Within PBEsol+DMFT, Ga-site Nb in delafossite copper gallium oxide (R-3m) (25% Nb substitution) is found to have a largest lasting magnetic moment of any d shell in the paramagnetic regime of 1.703 μ_B and a largest instantaneous d-electron local moment of 2.044 μ_B. Within PBEsol+DMFT, Ta substituting for Nb (4-fold site) in SrNb5O8 (P4/m) (1 in 10) is found to have a largest lasting magnetic moment of any d shell in the paramagnetic regime of 0.061 μ_B and a largest instantaneous d-electron local moment of 1.540 μ_B. Within PBEsol+DMFT, Co substituting for Ni in Ba3NiO4 (R-3c) (1 in 4) is found to have a largest lasting magnetic moment of any d shell in the paramagnetic regime of 2.838 μ_B and a largest instantaneous d-electron local moment of 2.889 μ_B. Within PBEsol+DMFT, Fe4Ni5Pt3 (Pm) is found to have a largest lasting magnetic moment of any d shell in the paramagnetic regime of 2.535 μ_B and a largest instantaneous d-electron local moment of 2.775 μ_B. B2VW (Amm2) was studied in PBEsol+DMFT, where its largest lasting magnetic moment of any d shell in the paramagnetic regime equals 0.123 μ_B, its largest instantaneous d-electron local moment equals 1.752 μ_B and its quasiparticle mass enhancement 1/Z equals 1.121. FeIr4ZnGa2 (P4/mmm) was studied in PBEsol+DMFT, where its largest lasting magnetic moment of any d shell in the paramagnetic regime equals 2.906 μ_B and its largest instantaneous d-electron local moment equals 3.052 μ_B. Within PBEsol+DMFT, Ti5NbC2As2 (Amm2) is found to have a largest lasting magnetic moment of any d shell in the paramagnetic regime of 0.078 μ_B, a largest instantaneous d-electron local moment of 1.698 μ_B and a quasiparticle mass enhancement 1/Z of 1.136. Within PBEsol+DMFT, Al3Co2NbTi2 (Pmm2) is found to have a largest lasting magnetic moment of any d shell in the paramagnetic regime of 0.454 μ_B and a largest instantaneous d-electron local moment of 1.745 μ_B. Within PBEsol+DMFT, HfTiAu8Zn6 (Cmmm) is found to have a largest lasting magnetic moment of any d shell in the paramagnetic regime of 0.395 μ_B, a largest instantaneous d-electron local moment of 1.688 μ_B and a quasiparticle mass enhancement 1/Z of 1.132. Within PBEsol+DMFT, Cr8TaZr3 (Cm) is found to have a largest lasting magnetic moment of any d shell in the paramagnetic regime of 0.207 μ_B and a largest instantaneous d-electron local moment of 2.076 μ_B. Within PBEsol+DMFT, CoLa2MgO6 (R-3) is found to have a largest lasting magnetic moment of any d shell in the paramagnetic regime of 0.987 μ_B and a largest instantaneous d-electron local moment of 1.532 μ_B. A (11-20) slab of O6RuTeTl (P312) (5.3 Å slab) was studied in PBEsol+DMFT, where its largest lasting magnetic moment of any d shell in the paramagnetic regime equals 0.296 μ_B, its largest instantaneous d-electron local moment equals 1.629 μ_B and its quasiparticle mass enhancement 1/Z equals 1.248. ordered Mo1.5W0.5O3 (R3) was studied in PBEsol+DMFT, where its largest lasting magnetic moment of any d shell in the paramagnetic regime equals 0.064 μ_B, its largest instantaneous d-electron local moment equals 1.628 μ_B and its quasiparticle mass enhancement 1/Z equals 1.100. Fe-site Cr in FeMn3P2 (Pm) (1/4 substitution) was studied in PBEsol+DMFT, where its largest lasting magnetic moment of any d shell in the paramagnetic regime equals 3.056 μ_B and its largest instantaneous d-electron local moment equals 3.324 μ_B. Within PBEsol+DMFT, Cu-site Li in CoCuPdPt (P4mm) (1/8 substitution) is found to have a largest lasting magnetic moment of any d shell in the paramagnetic regime of 1.813 μ_B and a largest instantaneous d-electron local moment of 1.974 μ_B. Ru substituting for Co in Mo3Co (Pm-3n) (1 in 8) was studied in PBEsol+DMFT, where its largest lasting magnetic moment of any d shell in the paramagnetic regime equals 0.519 μ_B and its largest instantaneous d-electron local moment equals 1.762 μ_B. A (0001) film of Y4Ru2Ag (about 8 Å thick (on the ordered crystal's own axes), with La for the outermost Y) was studied in PBEsol+DMFT, where its largest lasting magnetic moment of any d shell in the paramagnetic regime equals 0.063 μ_B, its largest instantaneous d-electron local moment equals 1.469 μ_B and its quasiparticle mass enhancement 1/Z equals 1.034. CuF8Sr2 (C2/m) was studied in PBEsol+DMFT, where its largest lasting magnetic moment of any d shell in the paramagnetic regime equals 0.863 μ_B and its largest instantaneous d-electron local moment equals 1.270 μ_B. Cr3VW2 (P4/mmm) was studied in PBEsol+DMFT, where its largest lasting magnetic moment of any d shell in the paramagnetic regime equals 0.141 μ_B, its largest instantaneous d-electron local moment equals 1.891 μ_B and its quasiparticle mass enhancement 1/Z equals 1.195. Within PBEsol+DMFT, Ca2Cu3NiAs4 (P-4m2) is found to have a largest lasting magnetic moment of any d shell in the paramagnetic regime of 0.150 μ_B, a largest instantaneous d-electron local moment of 0.975 μ_B and a quasiparticle mass enhancement 1/Z of 1.226. Within PBEsol+DMFT, Si-site Mn in A15 Nb3Si (Pm-3n) (12.5% Mn substitution) is found to have a largest lasting magnetic moment of any d shell in the paramagnetic regime of 0.506 μ_B and a largest instantaneous d-electron local moment of 2.292 μ_B. CuAl2-type NiTa2 was studied in PBEsol+DMFT, where its largest lasting magnetic moment of any d shell in the paramagnetic regime equals 0.048 μ_B, its largest instantaneous d-electron local moment equals 1.083 μ_B and its quasiparticle mass enhancement 1/Z equals 1.052. Within PBEsol+DMFT, Co2AgAl4 (R-3m) is found to have a largest lasting magnetic moment of any d shell in the paramagnetic regime of 0.345 μ_B, a largest instantaneous d-electron local moment of 1.382 μ_B and a quasiparticle mass enhancement 1/Z of 1.632. Al2InN4Ti (Pm) was studied in PBEsol+DMFT, where its largest lasting magnetic moment of any d shell in the paramagnetic regime equals 0.294 μ_B, its largest instantaneous d-electron local moment equals 1.381 μ_B and its quasiparticle mass enhancement 1/Z equals 1.272. Within PBEsol+DMFT, a (100) slab of As2CoRhSr (I-4m2) (5.9 Å slab) is found to have a largest lasting magnetic moment of any d shell in the paramagnetic regime of 0.358 μ_B, a largest instantaneous d-electron local moment of 1.452 μ_B and a quasiparticle mass enhancement 1/Z of 1.254. Bi2Fe4SO8 (Pm) (far pair) was studied in PBEsol+DMFT (remark: not the ground state), where its largest lasting magnetic moment of any d shell in the paramagnetic regime equals 4.703 μ_B and its largest instantaneous d-electron local moment equals 4.730 μ_B. CuF3Tl (I4/mcm) was studied in PBEsol+DMFT, where its largest lasting magnetic moment of any d shell in the paramagnetic regime equals 0.956 μ_B and its largest instantaneous d-electron local moment equals 0.981 μ_B. A neutral Ga-on-Sc antisite in ScV2Ga4 (I4/mmm) (28-atom cell) was studied in PBEsol+DMFT, where its largest lasting magnetic moment of any d shell in the paramagnetic regime equals 0.395 μ_B and its largest instantaneous d-electron local moment equals 1.947 μ_B. A (10-10) thin film of AlInPt4Y2 (approx. thickness 8 Å, Co instead of the outermost Pt) was studied in PBEsol+DMFT, where its largest lasting magnetic moment of any d shell in the paramagnetic regime equals 1.022 μ_B, its largest instantaneous d-electron local moment equals 1.605 μ_B and its quasiparticle mass enhancement 1/Z equals 2.542. Ca2RuZn6 (P-3m1) was studied in PBEsol+DMFT, where its largest lasting magnetic moment of any d shell in the paramagnetic regime equals 0.083 μ_B, its largest instantaneous d-electron local moment equals 1.309 μ_B and its quasiparticle mass enhancement 1/Z equals 1.060. Within PBEsol+DMFT, a (11-20) slab of INaNiO6 (P312) (7.4 Å slab) is found to have a largest lasting magnetic moment of any d shell in the paramagnetic regime of 1.752 μ_B and a largest instantaneous d-electron local moment of 1.981 μ_B. A (110) slab of Au2Ni (I4/mmm) (4.0 Å slab) was studied in PBEsol+DMFT, where its largest lasting magnetic moment of any d shell in the paramagnetic regime equals 0.757 μ_B, its largest instantaneous d-electron local moment equals 1.038 μ_B and its quasiparticle mass enhancement 1/Z equals 5.959.